Simulation summary

[hybrid DFT (HSE06)] orthorhombic tantalum(V) nitride, Se incorporated on the N sublattice (Se_{N}), site 8f (3 × Ta, mean bond length 2.01 Å) (remark: a further charge may be stable; this method missed its lab check): highest stable charge = 5 e, lowest stable charge = 0.00 e
[hybrid DFT (HSE06)] GaAlSb2 (P-4m2), Be on Al's site, an ordered alloy (remark: not checked against measurements): highest stable charge = 0.00 e, lowest stable charge = -1 e
[hybrid DFT (HSE06)] zinc-blende ZnS (No. 216), Au at an interstitial site (Auᵢ) (remark: a lower state may be missing; this method missed its lab check): highest stable charge = 1 e, lowest stable charge = -1 e
[r2SCAN with HSE06 band edges] Al8SbAs7 (F-43m), Bi on Al's site, an ordered alloy, on the 16e site with 4 As neighbours at a mean 2.48 Å (remark: a charge may not be stable): highest stable charge = 2 e
[DD-RSH-CAM] cubic ordered AlSb₀.₇₅As₀.₂₅ (No. 215), Cu incorporated on the Al sublattice (Cu_{Al}), atomically ordered alloy (remark: this method missed its lab check): highest stable charge = 0.00 e, lowest stable charge = -2 e
[r2SCAN with HSE06 band edges] zinc-blende BP (F-43m), Pt on B's site (remark: a charge may not be stable): highest stable charge = 2 e
[hybrid DFT (HSE06)] cubic ordered Ga₀.₂₅Al₀.₇₅P (No. 215), Rh incorporated on the Ga sublattice (Rh_{Ga}), atomically ordered alloy (remark: a charge may not be stable): highest stable charge = 2 e, lowest stable charge = -2 e
[hybrid DFT (HSE06)] monoclinic arsenic telluride, Li incorporated on the As sublattice (Li_{As}), 4i lattice site, nearest-neighbour shell of 3 Te atoms, mean separation 2.67 Å (remark: a further charge may be stable; this method missed its lab check): highest stable charge = 0.00 e, lowest stable charge = -2 e
[r2SCAN+rVV10 with HSE06 band edges] triclinic ordered GeSe₀.₂₅S₀.₇₅ (No. 2), Cl incorporated on the S sublattice (Cl_{S}), ordered alloy, Wyckoff position 2i, coordinated by 3 Ge at an average distance of 2.44 Å (remark: this method missed its lab check): highest stable charge = 1 e, lowest stable charge = -1 e
[DD-RSH-CAM] YAG (Y3Al5O12) (Ia-3d), Fe on Y's site (remark: the carriers may be the host's own; a charge may not be stable; a further charge may be stable; this method missed its lab check): highest stable charge = 3 e
[hybrid DFT (HSE06)] luzonite Ga₀.₇₅Al₀.₂₅As (No. 215), Pt at an interstitial site (Ptᵢ), atomically ordered alloy (remark: a lower state may be missing; this method missed its lab check): highest stable charge = 1 e, lowest stable charge = 0.00 e
[hybrid DFT (HSE06)] tetragonal ordered AlSb₀.₅As₀.₅ (No. 115), K at an interstitial site (Kᵢ), atomically ordered alloy (remark: a lower state may be missing; this method missed its lab check): highest stable charge = 1 e, lowest stable charge = 0.00 e
[hybrid DFT (HSE06)] cubic ordered Mg₀.₂₅Zn₀.₇₅Se (No. 215), Re incorporated on the Mg sublattice (Re_{Mg}), atomically ordered alloy (remark: a charge may not be stable): highest stable charge = 3 e
[hybrid DFT (HSE06)] monoclinic arsenic triselenide (No. 12), Li incorporated on the As sublattice (Li_{As}), 4i lattice site, nearest-neighbour shell of 6 Se atoms, mean separation 2.68 Å (remark: a further charge may be stable; this method missed its lab check): highest stable charge = 0.00 e, lowest stable charge = -2 e
[hybrid DFT (HSE06)] cubic ordered In₀.₂₅Al₀.₇₅As (No. 215), Cl at an interstitial site (Clᵢ), atomically ordered alloy (remark: a lower state may be missing; this method missed its lab check): highest stable charge = 1 e, lowest stable charge = -1 e
[hybrid DFT (HSE06)] orthorhombic antimony selenide (No. 62), Br incorporated on the Se sublattice (Br_{Se}), Wyckoff position 4c, coordinated by 3 Sb at an average distance of 2.76 Å (remark: a lower state may be missing; this method missed its lab check): highest stable charge = 1 e, lowest stable charge = -1 e
[DD-RSH-CAM] rhombohedral molybdenum disulfide, H incorporated on the S sublattice (H_{S}), Wyckoff 3a site, 3-fold coordinated by Mo, mean neighbour distance 2.40 Å (remark: a charge may not be stable; this method missed its lab check): highest stable charge = 1 e
[DD-RSH-CAM] α-alumina, La incorporated on the Al sublattice (La_{Al}) (remark: a further charge may be stable): highest stable charge = 2 e
[DD-RSH-CAM] rhombohedral LaAlO3 (R-3c), As on La's site: highest stable charge = 2 e, lowest stable charge = -2 e
[r2SCAN+rVV10 with HSE06 band edges] 1T-hafnium disulfide, Co at an interstitial site (Coᵢ) (remark: a lower state may be missing; a further charge may be stable): highest stable charge = 2 e, lowest stable charge = -1 e
[r2SCAN+rVV10 with HSE06 band edges] Mg3CdTe4 (P-43m), interstitial C, an ordered alloy (remark: a lower state may be missing; a charge may not be stable): highest stable charge = 3 e, lowest stable charge = -2 e
[r2SCAN with HSE06 band edges] WO3 (P21/c), Rh on W's site (remark: a further charge may be stable): highest stable charge = 3 e, lowest stable charge = -3 e
[DD-RSH-CAM] 2H-MoSe2 (P63/mmc), Mn on Mo's site (remark: a further charge may be stable; this method missed its lab check): highest stable charge = 1 e, lowest stable charge = -3 e
[r2SCAN with HSE06 band edges] magnesium aluminate spinel (No. 227), Er incorporated on the Mg sublattice (Er_{Mg}) (remark: a further charge may be stable; this method missed its lab check): highest stable charge = 1 e, lowest stable charge = 0.00 e